Computed values

monoclinic HfO₂, Ti-F pair (Ti_Hf–Fᵢ), charge -2, spin 1/2, about C1 symmetry, nucleus: Ti with 7 O at 1.97 to 2.39 Å, part of the defect and with the most spin by PBEsol on HSE06 geometries (remark: transition-metal guests' couplings missed their lab check; the orbital term is left out, and may be large) → axial ⁴⁷Ti hyperfine coupling b (A∥ = a + 2b) 13.6 MHz
4H-SiC, Si-Ti pair (Si_C–Ti_Si), 4H polytype, charge +3, spin 1/2, on the quasi-cubic site of C and the quasi-cubic site of Si, about Cs symmetry, nucleus: Ti with 2 Si at 2.25 to 2.29 Å and 4 C at 2.33 to 2.63 Å, part of the defect and with the most spin by PBEsol on HSE06 geometries (remark: transition-metal guests' couplings missed their lab check; the ground state is unsure; the orbital term is left out, and may be large) → axial ⁴⁷Ti hyperfine coupling b (A∥ = a + 2b) 7.72 MHz
bixbyite In₂O₃, Mg-Ti pair (Mg_In–Ti_In), charge +1, spin 1/2, on the In site with 6 O at a mean 2.18 Å and the In site with 6 O at a mean 2.19 Å, about C1 symmetry, nucleus: Ti with 6 O at 1.93 to 2.06 Å, part of the defect, 1.93 Å from the atom with the most spin by PBEsol on HSE06 geometries (remark: transition-metal guests' couplings missed their lab check; a lower, rearranged state exists; the orbital term is left out, and may be large) → axial ⁴⁷Ti hyperfine coupling b (A∥ = a + 2b) 0.01 MHz
hafnium zirconium oxide (HfZrO₄) (space group #7), Ti-H pair (Ti_Hf–Hᵢ), polar orthorhombic phase, Hf and Zr in alternate (001) planes, charge -3, spin 1, about C1 symmetry, nucleus: Ti with 7 O at 2.18 to 2.42 Å, part of the defect and with the most spin by DD-PBE0 on HSE06 geometries (remark: transition-metal guests' couplings missed their lab check; the orbital term is left out, and may be large) → axial ⁴⁷Ti hyperfine coupling b (A∥ = a + 2b) -2.00 MHz
zircon-type HfSiO₄, Al-Ti pair (Al_Si–Ti_Hf), charge +1, spin 1, about C1 symmetry, nucleus: Ti with 8 O at 1.94 to 2.35 Å, part of the defect, 4.49 Å from the atom with the most spin by r²SCAN on HSE06 geometries (remark: transition-metal guests' couplings missed their lab check; the orbital term is left out, and may be large; in a test radical the isotropic part was over 25% off the all-electron value) → axial ⁴⁷Ti hyperfine coupling b (A∥ = a + 2b) 0.09 MHz
rutile TiO₂ (space group #136), Tc dopant on a Ti site, charge -1, spin 1, about D2h symmetry, nucleus: Ti with 6 O at 1.86 to 2.05 Å, 2.84 Å from the atom with the most spin, mean of 2 alike by PBEsol on HSE06 geometries (remark: hardly checked against measurements for such a metal; the orbital term is left out, and may be large) → axial ⁴⁷Ti hyperfine coupling b (A∥ = a + 2b) 0.28 MHz
MgO (space group Fm-3m), N on O's site next to Ti on Mg's site, charge -1, spin 1, about C2 symmetry, nucleus: Ti with 1 N at 2.08 Å and 5 O at 2.19 to 2.20 Å, part of the defect and with the most spin by r²SCAN on HSE06 geometries (remark: transition-metal guests' couplings missed their lab check; the orbital term is left out, and may be large; in a test radical the isotropic part was over 25% off the all-electron value) → axial ⁴⁷Ti hyperfine coupling b (A∥ = a + 2b) -5.65 MHz